Calculated properties

* AgInI4 (space group P-3m1): PBE+D3(BJ) unit cell dimension a 4.231 Å, lattice parameter c 25.81 Å